When Y2HfZrO7 (Cm, #8) is calculated with r²SCAN (remark: doubtful), the hole effective mass (harmonic mean over directions) is 2.173 m0. We ran WC on TiTaC2 (R-3m, #166) and found that its mean atomic volume is 10.5 A^3/atom. When rutile ferrous fluoride (on the lattice of MnF2) is calculated with r2SCAN+rVV10, the calculated energy band gap is 1.15 eV. When a nanosheet of hafnium trisulfide (+2.4% biaxial strain in its plane) is calculated with r²SCAN, the conduction band minimum below the vacuum level is 4.68 eV. When ordered AlAs0.5Sb0.5 (R3m, #160) (+1.6% biaxial strain in the (0001) plane) is calculated with r²SCAN, the hole effective mass (harmonic mean over directions) is 0.206 m0. When Hf2TaC3 (P-3m1, #164) is calculated with GGA-PBE, the density of states within about 0.2 eV of the Fermi energy is 0.228 states/eV per atom. When W2VSi6 (C2/m, #12) is calculated with GGA-PBEsol, the formation enthalpy is -0.43 eV atom⁻¹. We ran AM05 on MgAg3 (Cmmm, #65) and found that its calculated energy band gap is 0.00 eV. We ran PBE0@PBE on ZrPb2O6 (C222, #21) (at 1.5 GPa) and found that its calculated smallest valence-to-conduction band gap at the same k-point is 4.094 eV. We ran r²SCAN on AlCo3 (Pm-3m) (remark: doubtful: it includes the strain energy of another functional's geometry) and found that its formation enthalpy is -0.20 eV atom⁻¹. When RbLaTi2O6 (P4/mmm, #123) is calculated with RPBE, the mean atomic volume is 12.7 A^3/atom. When anatase titania (I4_1/amd, #141) (-1.5% biaxial strain in the (100) plane) is calculated with GGA-PBEsol, the electron effective mass is 0.55 m0. Experimentally, unstrained TiO2 (anatase, I41/amd) has an electron mass of 1 m_e (single crystal).